Calculated properties

Ca1 Ni1 Pd1 Si2 (I4̄m2, tetragonal) | HSE06 | bulk elastic modulus: 112 GPa
Cu1 In6 Ni2 Pd3 (R3̄, rhombohedral) | HSE06 | bulk elastic modulus: 92 GPa
NiCo2Sn2 (P3m1) | OFR2 | calculated E_gap: 0.00 eV
Al4 Cd1 O8 Zn1 (F4̄3m, cubic) | r2SCAN (remark: without LO-TO splitting) | highest phonon wavenumber at q = 0 (without LO–TO splitting): 841 cm^-1
Mg5 Y1 (Cmmm, orthorhombic), +1.2% shear, axes [001] and [100] | HSE06 | lowest zone-centre optic mode frequency (negative when imaginary): 138.4 cm^-1
Au1 Bi1 O2 (C2/m, monoclinic) | r2SCAN | average volume per atom: 18.1 Å^3/atom
Heusler Co₂MnGa (Fm3̄m, cubic) | WC | density of states within about 0.2 eV of the Fermi energy: 0.583 states/eV per atom | mean Fermi speed: 1.987 10⁵ m/s | spin polarisation near the Fermi level: 73.15 % | maximum local spin moment: 2.633 Bohr magnetons; vs expt.: ordered moment = 3 μB (L21, for Mn)
Cd1 Mg4 Se6 Zn1 (P1, triclinic) | PBEsol | formation energy: -1.01 eV/atom
LaSe₂ (lanthanum diselenide) (C2/m, monoclinic) | HSE06 (remark: doubtful: it includes the strain energy of another functional's geometry) | formation energy: -1.90 eV/atom
H3 Ni1 Zn1 (Pm3̄m, cubic) | PBEsol (remark: without LO-TO splitting) | highest phonon wavenumber at q = 0 (without LO–TO splitting): 1354 cm^-1
RbTlTe (R3m) | PET-OMAD-S (machine-learned potential) | formation energy: -0.60 eV/atom
BeCd6SeTe6 (R3m) | PBEsol (remark: doubtful: the cell is unstable against strain in DFT) | C11: -16.72 GPa | C12: 110.7 GPa | C13: 30.99 GPa | C33: 78.80 GPa | C44: 10.17 GPa